DFT results

Q: What does MS-PBEl give for Ba₄CuAu₂ (C2/m) (remark: doubtful: it includes the strain energy of another functional's geometry)?
A: The Ba₄Au₃–Ba₄Cu₃ mixing energy (C2/m endmembers as reference) is -10.04 meV per atom.